DFT results

Task: estimate the transition-state theory on HSE06-D3(BJ)//r²SCAN+rVV10 result for the reaction O-[C2H6ClSi]* + MoCl5 → O-MoCl4* + [C2H6ClSi]Cl at a full inhibitor layer of dichlorodimethylsilane (bound by SiMe2Cl2 + H* → SiC2H6Cl* + HCl; 2.8 per nm²) on a-SiO₂ slab with 4.1 surface OH per nm² (1.45 nm² slab cell, gas phase at 10 Pa) (remark: not checked against measurements; an unconfirmed saddle; one patch of a glass that a learned potential made; the slab has a lower form; with estimated vibrations).
Answer: log10 of the net turnover frequency in s⁻¹ at 250 °C, neglecting competing reactions -21.9, log10 of the net turnover frequency in s⁻¹ at 400 °C, neglecting competing reactions -17.5 and log10 of the net turnover frequency in s⁻¹ at 550 °C, neglecting competing reactions -14.6